Computed values

At the DFT (PBEsol) level, Mo substituting for vanadium (Mo$_{V}$) in hexagonal Si$_6$Ti$_7$V$_3$ in P-62m, hexagonal (sublattice concentration 1/6) shows a density of states within about 0.4 eV of the Fermi energy of 0.857 states/eV per atom, a spin polarisation of the electronic states near the Fermi level of 3.14 % and a largest single-site spin moment (m$_{max}$) of 0.418 μ_B. According to rVV10, monoclinic Ge$_2$Sb$_4$SeTe$_7$ in Pm, monoclinic has a theoretical largest E$_g$ near the Fermi energy of 0.201 eV and a theoretical energy gap between occupied and unoccupied states of 0.201 eV. According to MS0, a slab model of the (001) surface of ClNdTe (thickness ~8 Å, S replacing the outermost Te atoms) has a magnetic moment of 1.00 μB/atom. According to WC, Nb6CoRh in Pm-3 has an atomic volume of 16.3 Å^3/atom.